DFT results

formula; symmetry; functional; effective mass of electrons [m0]
BiSbO2I2; Pmma; r2SCAN+D4; 0.32
K2Cd2O3; P21/c; DFT-r2SCAN; 0.25